Within DFT-r2SCAN, CuAl4 [C2/m] is found to have an average distance between Al and its 12 nearest neighbours of 2.776 Å.

TaAlSi [P21/m] (4/4 superlattice) was studied in DFT-r2SCAN, where its average distance between Al and its 12 nearest neighbours equals 2.815 Å and its average distance between Si and its 12 nearest neighbours equals 2.839 Å.